Calculated properties

crystal; space group; method; result
monoclinic Na3Pb2NpS6; C2/m, #12; DFT-HSE06; calculated Eg 1.31 eV
tetragonal MoNiRhPt; I-4m2, #119; DFT-r2SCAN; "reflectivity (450 nm) 74 %; reflectivity (550 nm) 66 %; reflectivity (633 nm) 63 %; reflectivity (650 nm) 63 %"
orthorhombic Y3Ni2Rh2Si4; Immm, #71; DFT-r2SCAN; "occupation n_4d per Y atom 2.1; occupied Y 4d band center relative to the Fermi level -2.57 eV; occupation n_3d per Ni atom 8.9; occupied Ni 3d band center relative to the Fermi level -2.00 eV; occupation n_4d per Rh atom 8.4; occupied Rh 4d band center relative to the Fermi level -3.30 eV"
tetragonal BaAu4SnSb2; P4/mmm, #123; DFT-HSE06; calculated Eg 0.00 eV